## Nb2 O6 Ta1 (Pbcn)
r2SCAN meta-GGA results
cell volume per atom: 11.8 Å³ per atom

## stannite Cu2CdGeSe4 (I-42m)
r2SCAN meta-GGA results
E$_{f}$: -0.42 eV per atom

## CoAl (Imma), (011) surface
r2SCAN meta-GGA results
electron work function: 4.31 eV

## Cs6Tl2YTe4F23 (P2/m)
r2SCAN+rVV10 results
magnetic moment: 0.00 Bohr magnetons per atom

## Mn2 O12 Sn1 Ti3 (P-42$_{1}$m)
r2SCAN meta-GGA results
elastic shear modulus: 116 GPa
Young's modulus E: 299 GPa

## Au3 F48 I1 P8 Sb4 (P-1)
HSE06+D3 results
E$_{f}$: -2.29 eV per atom

## Ni3Sb (P-4m2)
r2SCAN meta-GGA results
remark: the magnetic order is undecided
magnetic moment: 0.00 Bohr magnetons per atom

## Fe6 K6 O48 Si17 Sn1 (P1)
r2SCAN+U results
density: 2.79 g/cm3
E$_{hull}$ (compound itself excluded from the hull): 25 meV atom⁻¹

## As2 Mg1 Sn1 (P-4m2)
r2SCAN meta-GGA results
E$_{f}$: -0.39 eV per atom

## Heusler Pd2ZrAl (Fm-3m), (111) surface
r2SCAN meta-GGA results
electron work function: 4.59 eV

## Cs1 Te3 Y1 Zn1 (Cmcm)
DD-r2SCANH with spin-orbit coupling results
theoretical band gap: 2.35 eV

## Al1 O6 W2(1 1 0) surface (P4$_{2}$/mnm), slab: large
r2SCAN meta-GGA results
E$_{ads}$(H) from r2SCAN: -0.13 eV

## Ga1 Hf4 In1 N2(0 1 2) surface (Pmmn)
r2SCAN meta-GGA results
electron work function: 3.89 eV

## ZnBeTe2 (Pmc21), (110) surface
r2SCAN meta-GGA results
ionisation energy: 5.46 eV

## Ba5 O15 W4 (P6$_{3}$/mmc)
r2SCAN+rVV10 results
bulk modulus: 128 GPa

## Hf3 Po1 Te1 Ti1 (P4mm)
r2SCAN+D4 results
remark: the magnetic order is undecided
magnetic moment: 0.00 Bohr magnetons per atom

## Au3 Cu6 Ge1(1 0 1) surface (P2$_{1}$/m)
r2SCAN meta-GGA results
specific surface energy: 1.04 J/m²

## Li1 N2 Re1 (P6$_{3}$/mmc), elements: metals
r2SCAN meta-GGA results
formation energy of the most stable exchange antisite pair: 7.59 eV

## Ti6ReO14 (P-421m)
r2SCAN meta-GGA results
density: 5.24 g/cm3
energy of cohesion: 6.64 eV per atom

## Fe3 Ga1 Si2(11-21) surface (P6/mmm)
r2SCAN meta-GGA results
specific surface energy: 2.12 J/m²

## Ge4 K1 Sb2 Te2 Zr4 (I4/mmm)
r2SCAN+rVV10 results
magnetic moment: 0.00 Bohr magnetons per atom

## CuMg30MnO32 (P4/mmm)
r2SCAN+U results
cell volume per atom: 9.3 Å³ per atom

## Ag5 Ba6 (Immm)
r2SCAN meta-GGA results
E$_{f}$: -0.20 eV per atom

## La2 Na1 O6 Sb1 (P2$_{1}$/c)
r2SCAN+U results
magnetic moment: 0.00 Bohr magnetons per atom